Simulation summary

At the detailed balance with unit sticking on optB88-vdW//rev-vdW-DF2 level, Si(CH₃)₃(N(C(CH₃)(NCH₃))(CH₃)) on Ir(111) (remark: the same calculation in rev-vdW-DF2 missed its lab check on binding energies) shows a log₁₀ of the desorption rate coefficient in s⁻¹ at 200 °C of 1.9, a log₁₀ of the desorption rate coefficient in s⁻¹ at 300 °C of 5.4 and a log₁₀ of the desorption rate coefficient in s⁻¹ at 400 °C of 7.9.

According to detailed balance with unit sticking on rev-vdW-DF2, Co(Me-amd)2 adsorbed on Al/Co-terminated CoAl(110) (Me-amd: N,N'-dimethylacetamidinate) (remark: this method missed its lab check on binding energies) has a log₁₀ of the desorption rate coefficient in s⁻¹ at 200 °C of -13.9, a log₁₀ of the desorption rate coefficient in s⁻¹ at 300 °C of -7.2 and a log₁₀ of the desorption rate coefficient in s⁻¹ at 400 °C of -2.5.

At the detailed balance with unit sticking on optB88-vdW//rev-vdW-DF2 level, Al(CH₃CH(CH₂)CH₃)Cl₂(ads) on Al₃Sc(111) terminated by a mixed Al/Sc layer (remark: the same calculation in rev-vdW-DF2 missed its lab check on binding energies) shows a log₁₀ of the desorption rate coefficient in s⁻¹ at 200 °C of -2.6, a log₁₀ of the desorption rate coefficient in s⁻¹ at 300 °C of 0.9 and a log₁₀ of the desorption rate coefficient in s⁻¹ at 400 °C of 3.4.

At the detailed balance with unit sticking on r2SCAN+rVV10//rev-vdW-DF2 level, HCl on Ni(111) (remark: the same calculation in rev-vdW-DF2 missed its lab check on binding energies) shows a log₁₀ of the desorption rate coefficient in s⁻¹ at 200 °C of 10.4, a log₁₀ of the desorption rate coefficient in s⁻¹ at 300 °C of 10.8 and a log₁₀ of the desorption rate coefficient in s⁻¹ at 400 °C of 11.1.

According to detailed balance with unit sticking on rev-vdW-DF2, CH₂CO on Co(0001) (remark: this method missed its lab check on binding energies) has a log₁₀ of the desorption rate coefficient in s⁻¹ at 200 °C of 2.6, a log₁₀ of the desorption rate coefficient in s⁻¹ at 300 °C of 5.2 and a log₁₀ of the desorption rate coefficient in s⁻¹ at 400 °C of 7.0.

According to detailed balance with unit sticking on RPBE//rev-vdW-DF2, the NH₃ adsorbate on the N/Ti-terminated TiN(100) facet (remark: the same calculation in rev-vdW-DF2 missed its lab check on binding energies) has a log₁₀ of the desorption rate coefficient in s⁻¹ at 200 °C of 12.2, a log₁₀ of the desorption rate coefficient in s⁻¹ at 300 °C of 12.7 and a log₁₀ of the desorption rate coefficient in s⁻¹ at 400 °C of 13.0.

According to detailed balance with unit sticking on optB88-vdW//rev-vdW-DF2, vtms adsorbed on Cu(111) (vtms: vinyltrimethylsilane, SiC5H12) (remark: the same calculation in rev-vdW-DF2 missed its lab check on binding energies) has a log₁₀ of the desorption rate coefficient in s⁻¹ at 200 °C of 10.7, a log₁₀ of the desorption rate coefficient in s⁻¹ at 300 °C of 11.8 and a log₁₀ of the desorption rate coefficient in s⁻¹ at 400 °C of 12.6.

According to detailed balance with unit sticking on rev-vdW-DF2, CO on (110)-oriented tetragonal MoSi₂ with a mixed Mo/Si terminating layer (remark: this method missed its lab check on binding energies) has a log₁₀ of the desorption rate coefficient in s⁻¹ at 200 °C of -5.3, a log₁₀ of the desorption rate coefficient in s⁻¹ at 300 °C of -1.7 and a log₁₀ of the desorption rate coefficient in s⁻¹ at 400 °C of 0.8.

According to detailed balance with unit sticking on RPBE//rev-vdW-DF2, AlClF₂ on Al-terminated RuAl(100) (remark: the same calculation in rev-vdW-DF2 missed its lab check on binding energies) has a log₁₀ of the desorption rate coefficient in s⁻¹ at 200 °C of -4.0, a log₁₀ of the desorption rate coefficient in s⁻¹ at 300 °C of -0.3 and a log₁₀ of the desorption rate coefficient in s⁻¹ at 400 °C of 2.3.

According to detailed balance with unit sticking on r2SCAN+rVV10//rev-vdW-DF2, MoF₅ on Mo(321) (remark: the same calculation in rev-vdW-DF2 missed its lab check on binding energies; some starts fell apart, so it may be short-lived) has a log₁₀ of the desorption rate coefficient in s⁻¹ at 200 °C of -36.4, a log₁₀ of the desorption rate coefficient in s⁻¹ at 300 °C of -26.9 and a log₁₀ of the desorption rate coefficient in s⁻¹ at 400 °C of -20.2.

At the detailed balance with unit sticking on rev-vdW-DF2 level, Cl adatom on Si-terminated tetragonal WSi₂(112) (remark: this method missed its lab check on binding energies) shows a log₁₀ of the desorption rate coefficient in s⁻¹ at 200 °C of -26.1, a log₁₀ of the desorption rate coefficient in s⁻¹ at 300 °C of -19.1 and a log₁₀ of the desorption rate coefficient in s⁻¹ at 400 °C of -14.2.

According to detailed balance with unit sticking on optB88-vdW//rev-vdW-DF2, SiCl₂I₂ on CsCl-type RuSi(110) terminated by both Ru and Si (remark: the same calculation in rev-vdW-DF2 missed its lab check on binding energies; some starts fell apart, so it may be short-lived) has a log₁₀ of the desorption rate coefficient in s⁻¹ at 200 °C of 6.3, a log₁₀ of the desorption rate coefficient in s⁻¹ at 300 °C of 8.1 and a log₁₀ of the desorption rate coefficient in s⁻¹ at 400 °C of 9.3.

According to detailed balance with unit sticking on optB88-vdW//rev-vdW-DF2, CH3CH(CH3)NH2 adsorbed on Ni/Si-terminated NiSi(111) (remark: the same calculation in rev-vdW-DF2 missed its lab check on binding energies) has a log₁₀ of the desorption rate coefficient in s⁻¹ at 200 °C of 1.2, a log₁₀ of the desorption rate coefficient in s⁻¹ at 300 °C of 3.9 and a log₁₀ of the desorption rate coefficient in s⁻¹ at 400 °C of 5.8.

According to detailed balance with unit sticking on optB88-vdW//rev-vdW-DF2, CH3CH(CH3)OH adsorbed on Ru(0001) (remark: the same calculation in rev-vdW-DF2 missed its lab check on binding energies) has a log₁₀ of the desorption rate coefficient in s⁻¹ at 200 °C of 6.7, a log₁₀ of the desorption rate coefficient in s⁻¹ at 300 °C of 8.4 and a log₁₀ of the desorption rate coefficient in s⁻¹ at 400 °C of 9.5.

According to detailed balance with unit sticking on rev-vdW-DF2, SiH₃N(CH₃)₂* on Si-terminated HfSi(210) (cell axes b < c < a) (remark: this method missed its lab check on binding energies) has a log₁₀ of the desorption rate coefficient in s⁻¹ at 200 °C of 0.3, a log₁₀ of the desorption rate coefficient in s⁻¹ at 300 °C of 3.4 and a log₁₀ of the desorption rate coefficient in s⁻¹ at 400 °C of 5.7.

At the detailed balance with unit sticking on optB88-vdW//rev-vdW-DF2 level, the SiI₂ adsorbate on the Co/Si-terminated CoSi₂(110) facet (remark: the same calculation in rev-vdW-DF2 missed its lab check on binding energies; an adsorbate has partly split) shows a log₁₀ of the desorption rate coefficient in s⁻¹ at 200 °C of -9.4, a log₁₀ of the desorption rate coefficient in s⁻¹ at 300 °C of -4.8 and a log₁₀ of the desorption rate coefficient in s⁻¹ at 400 °C of -1.6.

At the detailed balance with unit sticking on optB88-vdW//rev-vdW-DF2 level, atomic I adsorbed on Si-terminated C49-TiSi2(021) (axes a < c < b) (remark: the same calculation in rev-vdW-DF2 missed its lab check on binding energies) shows a log₁₀ of the desorption rate coefficient in s⁻¹ at 200 °C of -15.0, a log₁₀ of the desorption rate coefficient in s⁻¹ at 300 °C of -9.9 and a log₁₀ of the desorption rate coefficient in s⁻¹ at 400 °C of -6.4.

At the detailed balance with unit sticking on optB88-vdW//rev-vdW-DF2 level, AlClF₂ on Al-terminated Al₃Ta(110) (remark: the same calculation in rev-vdW-DF2 missed its lab check on binding energies) shows a log₁₀ of the desorption rate coefficient in s⁻¹ at 200 °C of -8.2, a log₁₀ of the desorption rate coefficient in s⁻¹ at 300 °C of -3.8 and a log₁₀ of the desorption rate coefficient in s⁻¹ at 400 °C of -0.7.

At the detailed balance with unit sticking on r2SCAN+rVV10//rev-vdW-DF2 level, NO(ads) on the mixed Sc–Si termination of ScSi(010) (unit cell edges c < a < b) (remark: the same calculation in rev-vdW-DF2 missed its lab check on binding energies) shows a log₁₀ of the desorption rate coefficient in s⁻¹ at 200 °C of -20.3, a log₁₀ of the desorption rate coefficient in s⁻¹ at 300 °C of -13.9 and a log₁₀ of the desorption rate coefficient in s⁻¹ at 400 °C of -9.4.

At the detailed balance with unit sticking on r2SCAN+rVV10//rev-vdW-DF2 level, CH₃CCH on Rh(211) (remark: the same calculation in rev-vdW-DF2 missed its lab check on binding energies; the slab's lower magnetic state isn't used) shows a log₁₀ of the desorption rate coefficient in s⁻¹ at 200 °C of -18.8, a log₁₀ of the desorption rate coefficient in s⁻¹ at 300 °C of -12.5 and a log₁₀ of the desorption rate coefficient in s⁻¹ at 400 °C of -8.0.

At the detailed balance with unit sticking on rev-vdW-DF2 level, SiHCl3 adsorbed on Si-terminated IrSi(011) (axes b < a < c) (remark: this method missed its lab check on binding energies) shows a log₁₀ of the desorption rate coefficient in s⁻¹ at 200 °C of 11.3, a log₁₀ of the desorption rate coefficient in s⁻¹ at 300 °C of 12.0 and a log₁₀ of the desorption rate coefficient in s⁻¹ at 400 °C of 12.5.

According to detailed balance with unit sticking on r2SCAN+rVV10//rev-vdW-DF2, the CH₃NHCHCH₂ adsorbate on the Co/Si-terminated CoSi(100) facet (remark: the same calculation in rev-vdW-DF2 missed its lab check on binding energies; the slab's lower magnetic state isn't used) has a log₁₀ of the desorption rate coefficient in s⁻¹ at 200 °C of -2.2, a log₁₀ of the desorption rate coefficient in s⁻¹ at 300 °C of 1.4 and a log₁₀ of the desorption rate coefficient in s⁻¹ at 400 °C of 3.9.

According to detailed balance with unit sticking on RPBE//rev-vdW-DF2, Cu(hfac)2 adsorbed on Al-terminated θ-CuAl2(001) (hfac: hexafluoroacetylacetonate) (remark: the same calculation in rev-vdW-DF2 missed its lab check on binding energies) has a log₁₀ of the desorption rate coefficient in s⁻¹ at 200 °C of -15.1, a log₁₀ of the desorption rate coefficient in s⁻¹ at 300 °C of -9.0 and a log₁₀ of the desorption rate coefficient in s⁻¹ at 400 °C of -4.8.

According to detailed balance with unit sticking on optB88-vdW//rev-vdW-DF2, CO2 adsorbed on Si-terminated Mo3Si(110) (remark: the same calculation in rev-vdW-DF2 missed its lab check on binding energies) has a log₁₀ of the desorption rate coefficient in s⁻¹ at 200 °C of 12.0, a log₁₀ of the desorption rate coefficient in s⁻¹ at 300 °C of 12.8 and a log₁₀ of the desorption rate coefficient in s⁻¹ at 400 °C of 13.3.